Q: What does HSE06 give for K$_2$In$_2$I$_5$Br (space group P1, No. 1)?
A: The atomic volume is 44.4 Å³/atom.

Q: What does MACE-MPA-0+D3(BJ) (machine-learned potential) give for SrAcO$_2$I (space group I4mm, No. 107)?
A: The second-order elastic constant C$_{11}$ is 110.9 GPa, the second-order elastic constant C$_{12}$ is 32.28 GPa, the second-order elastic constant C$_{13}$ is 23.58 GPa, the second-order elastic constant C$_{33}$ is 53.32 GPa and the second-order elastic constant C$_{44}$ is 12.47 GPa.

Q: What does PBEsol give for the (110) face of WAs (space group I4$_1$md, No. 109) (3.5 Å thick film)?
A: The near-Fermi-level density of states (DOS, window half-width ≈ 0.2 eV) is 1.140 states/eV per atom.

Task: estimate the r²SCAN result for a neutral Co vacancy (next to 2 Al, 8 Co and 2 Ni) in Co$_5$Ni$_2$Al$_5$ (space group C2, No. 5) (36-site supercell).
Answer: near-Fermi-level density of states (DOS, window half-width ≈ 0.4 eV) 0.689 states/eV per atom, spin polarisation in the vicinity of the Fermi level -51.25 %, total magnetic moment per cell 21.37 μB and largest on-site spin moment 1.863 μB

Q: What does r²SCAN give for Mn on the Cu site (next to 3 Cu and 9 Pt) in Pt$_2$Cu (space group P3m1, No. 156) (1 in every 12 substituted)?
A: The substitution energy E$_{sub}$ is -1.19 eV.

Q: What does r²SCAN give for the (11-20) face of FePt$_2$Au (space group R-3m, No. 166) (6.9 Å thick film)?
A: The average nearest-neighbor distance is 2.600 angstrom, the film thickness t from the outermost nuclear positions is 5.694 angstrom and the shortest interatomic distance is 2.509 angstrom.

Task: estimate the SCAN0 result for In$_2$Ga$_{14}$AsP$_{15}$ (space group Pm, No. 6).
Answer: theoretical maximum gap around the Fermi energy 2.850 eV and theoretical occupied-unoccupied gap 2.850 eV

Task: estimate the PBEsol result for a neutral Sc vacancy (site 2 of 3) in YSc$_3$Al$_4$N$_8$ (space group Cm, No. 8) (pure-element reservoirs, 64-atom supercell).
Answer: E$_{form}$ 8.40 eV

Q: What does r²SCAN give for a neutral Y vacancy in YRuZn$_4$ (space group F-43m, No. 216) (pure-element reservoirs, 24-atom supercell)?
A: The E$_{form}$ is 4.57 eV.

Q: What does SCAN+rVV10 give for the (001) face of Hf$_3$Se$_4$ (space group C2/m, No. 12) (11.8 Å thick film)?
A: The near-Fermi-level density of states (DOS, window half-width ≈ 0.2 eV) is 0.221 states/eV per atom.

Task: estimate the HSE06 result for Pb on the Y site in Y$_2$Sc$_5$N$_7$ (space group Immm, No. 71) (1 in every 4 substituted).
Answer: theoretical maximum gap around the Fermi energy 0.965 eV

Q: What does PBEsol give for Cl substituting for O (site 6 of 6) in BaV3O8 (space group P21/m) (3.12% Cl)?
A: The total magnetic moment per cell is 5 μB and the largest on-site spin moment is 0.704 μB.

Q: What does r²SCAN give for La$_4$Hf$_2$TiO$_{12}$ (space group R-3, No. 148)?
A: The E$_f$ is -3.82 eV atom⁻¹.

Q: What does GAM give for P substituting for S (next to 3 Cd and 1 Hg) in Cd3Hg2Zn2S7 (space group R3m) (3.57% P) (remark: doubtful: the moment doesn't fit the electron count, so bands are partly filled on this k-mesh)?
A: The total magnetic moment per cell is 0.557 μB and the largest on-site spin moment is 0.133 μB.

Q: What does BLYP give for a (110) film of LaZrPd2 (about 7 Å thick (on the ordered crystal's own axes), with Lu for the outermost La) (remark: doubtful)?
A: The near-Fermi-level density of states (DOS, window half-width ≈ 0.2 eV) is 0.846 states/eV per atom.

Task: estimate the PBEsol+SOC result for La3MnGaS7 (space group P63) (remark: not the ground state).
Answer: largest on-site spin moment 4.191 μB and maximum magnitude of the site-projected orbital moment 0.006 μB

Task: estimate the HISS result for HfPdCu (space group I4mm, No. 107).
Answer: near-Fermi-level density of states (DOS, window half-width ≈ 0.2 eV) 0.264 states/eV per atom and Fermi-surface average of v$_F$ 6.984 10⁵ m/s

Q: What does HSE06 give for Mg$_3$YCu$_8$ (space group Cm, No. 8)?
A: The near-Fermi-level density of states (DOS, window half-width ≈ 0.4 eV) is 0.382 states/eV per atom.

Task: estimate the PBEsol result for the (10-10) face of LaPdCd (space group P-62m, No. 189) (19.8 Å thick film).
Answer: near-Fermi-level density of states (DOS, window half-width ≈ 0.2 eV) 0.736 states/eV per atom

Task: estimate the HSE06 result for the (10-10) face of BaNi$_2$Ge (space group P6$_3$/mmc, No. 194) (7.1 Å thick film).
Answer: theoretical band gap E$_g$ 0.00 eV

Q: What does rVV10 give for Sb$_2$SSeI$_2$ (space group Pm, No. 6)?
A: The E$_f$ is -0.51 eV atom⁻¹.

Q: What does PBEsol give for Mn on the Cr site in Ta$_3$W$_4$Cr (space group P4/mmm, No. 123) (1 in every 4 substituted)?
A: The substitution energy E$_{sub}$ is 0.09 eV.

Task: estimate the PET-OMAD-S (machine-learned potential) result for Li on the Ag site (14-fold site) in La$_4$PdAg$_3$ (space group P4/mmm, No. 123) (1 in every 12 substituted).
Answer: substitution energy E$_{sub}$ 0.60 eV

Task: estimate the HSEsol result for ordered OsSi$_{0.75}$Ge$_{0.25}$ (space group R3, No. 146) (remark: doubtful: it includes the strain energy of another functional's geometry).
Answer: formation energy referenced to the P213 phases of OsGe and OsSi 10.12 meV/atom